DFT results

- tetragonal SrTiO3 (space group I4/mcm), (100) surface, 5.4 Å film: LDA E_vac − E_CBM 2.59 eV [experimental value: SrTiO3 (Pm-3m): electron affinity = 3.9 eV]
- LiZn (space group Cmmm): PBEsol (remark: doubtful: it includes the strain energy of another functional's geometry) enthalpy of mixing ΔH_mix with respect to pure P63/mmc lithium and P63/mmc zinc -157.0 meV/atom
- HfSiO4 (space group Cmmm), (010) slab, 12.9 Å film: HSE06@PBE E_vac − E_CBM 4.96 eV
- Ag3Cu3AlSn (space group Pm), Zn on the Cu site (site 1 of 3), 1 in 12: PBEsol (remark: doubtful: it includes the strain energy of another functional's geometry) ΔE_sub -0.19 eV
- pyrite-type RuTe2, (001) slab, 6.4 Å film: r2SCAN mean nearest-neighbour (NN) spacing 2.574 Å, geometric slab thickness excluding atomic radii 4.774 Å, minimum distance between any two atoms 2.559 Å
- PdNi (space group R-3m), (10-10) slab, 3.8 Å film: LDA calculated band gap 0.00 eV
- In2Ga2TeSe3, sheet: PBEsol mean nearest-neighbour (NN) spacing 2.572 Å, z_max − z_min of the atomic positions 5.243 Å, unit-cell parameter a 3.949 Å, lattice parameter b 6.821 Å, average distance from Se to its 3 nearest neighbors 2.584 Å, average distance from Te to its 3 nearest neighbors 2.659 Å
- NbMoS4 (space group Pmma), neutral Nb vacancy, 24-atom cell, from the pure elements: optB88-vdW (remark: doubtful: it includes the strain energy of another functional's geometry) E_f 6.19 eV